binary-encounter-Bethe (BEB) theory on Hartree-Fock orbitals with an ωB97M-V threshold predicts that gaseous SbH2(OiPr) (name: dihydrido(isopropoxo)antimony) (remark: not checked against measurements) has a total electron impact ionisation cross-section at 70 eV of 14.3 Å², a total electron impact ionisation cross-section at 100 eV of 13.8 Å², a total electron impact ionisation cross-section at 200 eV of 10.9 Å², a total electron impact ionisation cross-section at 500 eV of 6.32 Å² and a total electron impact ionisation cross-section at 1000 eV of 3.82 Å².
LAK on r²SCAN geometries gives an In atom (bonded to 5 O; 3.52 Å from the defect) (the higher in coupling of 2 such) at an O vacancy holding two H (charge 0; as two H on metals; the missing O was bonded to 2 In, 1 Ga and 1 Zn; nearest metals Ga at 2.2 Å, Zn at 2.2 Å, In at 2.2 Å, In at 2.3 Å and In at 3.6 Å) in non-crystalline In–Ga–Zn oxide with [In]:[Ga]:[Zn] = 10:1:1 (remark: such values missed their lab check, which had only other elements; a learned potential made the glass; the sign means little, as η is near 1) a ¹¹⁵In NQCC (C_Q) of 146 MHz.
rev-vdW-DF2//r²SCAN+rVV10 gives the reaction Hf(NO3)4 → HfN4O12* (with its ring open) at a full inhibitor layer of aniline (bound by aniline → C6H6N* + ½ H2; 2.0 per nm²) on clean W(110) (cell footprint 1.48 nm²) (remark: not checked against measurements; other bonds change too) a reaction energy from the separated reactants to the adsorbed products of -9.54 eV.
rev-vdW-DF2 gives an ordered monolayer of the phosphonic acid C2H7O3P (R-PO(OH)2 → RPO3H* + H*, R = ethyl, H* on a surface anion) on clean (111) facet of Cu₂O (4.84 molecules/nm², 3 per cell) (remark: not checked against measurements; a non-stoichiometric surface may be more stable; not every molecule is bonded to the surface; protons moved, so the layer isn't quite the equation's product; includes a rearrangement of the surface) a grafting energy per molecule from the vapour onto the ungrafted surface (favourable when negative) of -2.07 eV and a monolayer formation energy per unit area from the uncoated surface and the gas (negative if favourable) of -10.0 eV/nm².
harmonic transition-state theory on r²SCAN+rVV10//rev-vdW-DF2 gives the reaction TiCl4* + AlCl3* → AlCl4* + TiCl3* on Al-terminated γ-TiAl(110) (remark: the same calculation in rev-vdW-DF2 missed its lab check on barriers; the energy of spin polarization is rev-vdW-DF2's; close to its periodic image, so may depend on the cell's size; the slab's lower magnetic state isn't used) a log10 of the reverse rate constant in s⁻¹ at 300 °C, per site at unit coverages of 10.3.
ωB97M-V/SMD//B3LYP-D4 predicts that the aqueous cleavage of the Si-O bond of Si(C2H5)(OH)2-OSiH3 (a cluster model of a low-k film or a silane's monolayer) by acid hydrolysis with H3O⁺ (3 further explicit waters, etchant at 1 mol/L, associative path) (remark: this method missed its lab check; probably too high, as the hydronium must stay beside the bond) has a Gibbs free energy of association of the separated reactants into the reactant complex at 25 °C of 33.7 kJ mol⁻¹, a G(TS1) − ΣG(isolated reactants) at 25 °C (Si–O bond formation and 2 H transfers) of 90.9 kJ mol⁻¹, a Gibbs free energy of the intermediate (adduct) relative to the separated reactants at 25 °C of 88.9 kJ mol⁻¹, a relative Gibbs energy of TS2 (Si-O cleavage and H transfer, 25 °C, separated reactants = 0) of 91.0 kJ mol⁻¹ and a ΔG of the product complex vs. separated reactants (25 °C) of 53.6 kJ mol⁻¹.
r²SCAN on r²SCAN+rVV10 geometries gives a Si atom (bonded to N and 3 C; one of 2 alike) of intact adsorbed SiMe3(NHSiMe3) on bare cubic TaN(100), distorted (coverage 0.65 per nm²) (remark: the thin slab distorts; the surface is metastable, as it has a lower form; at best metastable, as a reacted form is lower; the hole is probably overscreened in this small cell) a Si Bader charge (core-hole state, incl. hole charge) of 2.04 e and a screening electrons gained by the adsorbate with the core hole (Bader count, which overstates charge transfer) of 0.45.
PBE0-D3(BJ)//ωB97X-D3(BJ) gives e + GaClBr₂ → Cl + GaBr₂+ + 2e (dissociative ionization, gas phase) (remark: not checked against measurements) a thermodynamic threshold (T = 0 K) of 11.84 eV.
RPBE gives Fe ad-cluster of 4 atoms on Ru(0001) (most stable cluster geometry obtained, surface reaction not included) (remark: the same calculation in r2SCAN+rVV10 missed its lab check; a larger cell may hold a lower, longer shape; its magnetic state differs between methods) an Eb/n relative to isolated adatoms (positive = attractive) of 0.13 eV, a single-atom removal energy, referenced to an isolated adatom on the surface of 0.22 eV, a formation energy per atom with respect to bulk metal of 0.40 eV, an E_bind per atom, free-atom reference (positive = stable) of 3.87 eV and a fragmentation energy, N → 2 + 2 atoms, both fragments adsorbed of 0.39 eV.
rev-vdW-DF2//r²SCAN+rVV10 gives the reaction Si3H8(g) + H* → Si2H5* + SiH4(g) (exchange with a surface group; the molecule's Si atom gives one of its own H atoms to the leaving group, and takes the surface's) at a surface Si atom that is rebonded to a step on H-covered Si(001)-2×1 with rebonded SB steps (4.73 nm² cell) (remark: not checked against measurements) an activation barrier from the adsorbed state of 1.67 eV, an ETS relative to separated reactants of 1.21 eV, an Ea,rev (from adsorbed products) of 1.89 eV and an energetic span of the reaction path, desorption included (largest rise from any state to a later one) of 1.67 eV.
r²SCAN-D4//ωB97X-D3(BJ) gives gaseous MoCl2(CO)3 (name: tricarbonyldichloromolybdenum) (remark: not checked against measurements; a ground state's spin is unsure) a first vertical ionization energy of 8.75 eV, an adiabatic IP of 8.45 eV, an electron affinity (vertical) of 2.43 eV and an adiabatic electron affinity (EA_a) of 3.33 eV.
r²SCAN ΔSCF gives an O atom (neighbours Ga at 1.89 Å (which has 4 O), Zn at 1.97 Å (4 O), Zn at 2.01 Å (4 O), Zn at 2.04 Å (4 O); 2.21 Å from the defect) at an O vacancy (charge +2; the missing O was bonded to 2 Ga and 1 Zn; nearest metals Ga at 1.7 Å, Zn at 1.9 Å, Ga at 1.9 Å, Zn at 3.3 Å and In at 3.3 Å) in non-crystalline In–Ga–Zn oxide with [In]:[Ga]:[Zn] = 1:1:2 (remark: not checked against measurements; a learned potential made the glass; the structure isn't a minimum in HSE06; includes a lasting rearrangement of the glass; without the cell's charged background, about 0.2 eV higher per unit of positive charge) an O 1s core-level shift (CLS) from the mean O binding energy in the pristine film of 0.94 eV.
HSE predicts that W(In) in ZB indium monophosphide has a most positive stable charge state of 1 e and a lower end of the stable charge-state range of 0.00 e.
LAK on r²SCAN geometries gives an In atom (bonded to 6 O at 2.08 to 2.40 Å) in non-crystalline In–Ga–Zn oxide with [In]:[Ga]:[Zn] = 2:1:2 (pristine structure from quench run 2) (remark: such values missed their lab check, which had only other elements; a learned potential made the glass) a ¹¹⁵In NQCC (C_Q) of 253 MHz.
r²SCAN+rVV10 predicts that polar orthorhombic (Pca21) Hf0.5Zr0.5O2 with Gd on 6.25% of the cation sites and compensating vacancies on 1.56% of the O sites (stress-free, one quasi-random Hf15Zr15Gd2O63 cell, uniform polarization reversal with oxygen crossing the cation planes, through Pbcm) (remark: this method missed its lab check; real films switch at far lower fields) has a theoretical intrinsic coercivity from the steepest slope of the polarization-reversal path, forward of 16.9 MV/cm and an intrinsic coercive field for backward switching, from the steepest slope of the energy path of 15.8 MV/cm.
r²SCAN gives an In atom (neighbours O at 2.10, 2.14, 2.16, 2.18, 2.19 and 2.27 Å; nearest metal Ga at 3.10 Å; 3.06 Å from the defect) at interstitial H (charge +1; as a hydroxyl; nearest metals Ga at 2.4 Å, Ga at 2.5 Å, In at 2.6 Å, In at 2.9 Å and In at 3.1 Å) in indium gallium oxide (amorphous, 1 In per 2 Ga) (remark: not checked against measurements; a learned potential made the glass; without the cell's charged background, about 0.2 eV higher per unit of positive charge; with the core hole its sign may differ) an In 1s binding energy shift without final-state effects, relative to the In average in the defect-free film of -0.21 eV and an initial-state In 1s core-level binding energy shift relative to the same atom in the defect-free structure of -0.54 eV.
RPBE predicts that Si_2O≡Si dangling bond near the interface in Si(001)/SiO₂/HfO₂ (0.6 Å into the Si from interface 1, the upper (001) face of Si against SiO2, total charge 0, reaction: Si• + HCl → Si-Cl + H) (remark: one path at one site in one model; the released atom ends up bonded, not free; not checked against measurements) has an initial-state energy on the reaction path, measured from the bare neutral dangling bond and isolated HCl of 1.39 eV, a TS energy referenced to the separated reactants, neutral dangling bond and gas-phase HCl of 1.84 eV and a ΔE of reaction, isolated reactants to isolated products of 1.28 eV.
r²SCAN-D4/SMD//B3LYP-D4 with no outer waters gives the complexation equilibrium [Zn(H₂PO₄)(H₂O)₅]⁺ + H₂PO₄⁻ ⇄ [Zn(H₂PO₄)₂(H₂O)₃] + 2 H₂O in water (ligand, in any protonation state: phosphate) (remark: the same calculation in ωB97M-V/SMD missed its lab check; the method's mean absolute error on like measurements is 8.8 log units) a log stability constant (log₁₀ K) at 25 °C of 5.8.
a collision-limit estimate on CCSD(T)//PBE0-D3(BJ) predicts that the gas-phase reaction Sn(acac)2 → Sn(acac) + acac (acac: acetylacetonato) (remark: not checked against measurements) has a log10(k∞,max/s⁻¹) at 200 °C of -17.8, a log10(k∞,max/s⁻¹) at 300 °C of -11.1 and a log10(k∞,max/s⁻¹) at 400 °C of -6.4.
r²SCAN gives Hᵢ in hexagonal Os (osmium) (P6₃/mmc) (energetically preferred site, H with 6 neighboring Os) a H Bader charge of -0.15 e and a Bader atomic volume of hydrogen of 2.2 Å3.
r²SCAN+rVV10 gives SiH3(NSi2H6) adsorbed on bare (100) face of TiN (cell footprint 1.16 nm²) a supercell dipole moment change due to adsorption, positive when the positive end points to the vacuum of -0.19 e Å, a ΔΦ of 0.26 eV, a zero-point vibrational energy correction to E_ads of 0.07 eV and an adsorption entropy from harmonic vibrational frequencies at 250 °C and 1 bar of -240 J/(mol K).
LDA predicts that wurtzite GaN alloyed with Er at 8.33% of the cation sites (fully relaxed, single Ga₄₄Er₄N₄₈ SQS) (remark: not checked against measurements) has an a-axis lattice parameter of 3.202 Å and a cell length c of 5.172 Å.
transition-state theory on RPBE//r²SCAN+rVV10 gives the reaction SiH2Cl2(g) → SiHCl2* + H* (dissociative adsorption; SiHCl2 goes to the P atom and H to the Ge atom) at the two atoms of one dimer (bare Ge and bare P) on clean germanium (001) surface with a 2×1 reconstruction (cell cross-section 2.56 nm² parallel to the surface) (remark: r2SCAN+rVV10 missed its lab check on barriers) a log₁₀ of the rate of crossing the barrier from the gas, per free site, in s⁻¹, at p = 1 Torr and T = 300 °C of -4.0, a log₁₀ of the rate of crossing the barrier from the gas, per free site, in s⁻¹, at p = 1 Torr and T = 400 °C of -3.3 and a log₁₀ of the rate of crossing the barrier from the gas, per free site, in s⁻¹, at p = 1 Torr and T = 500 °C of -2.8.
r²SCAN-D4/SMD//B3LYP-D4 predicts that the aqueous reaction Si(NH2)3(N(SiH3)2) + H2O → Si(OH)(NH2)3 + SiH3(NHSiH3) (undissociated molecules at 1 mol/L in pure water, no explicit solvent) (remark: checked against only a few measurements) has a ΔG at 25 °C of -43.0 kJ mol⁻¹.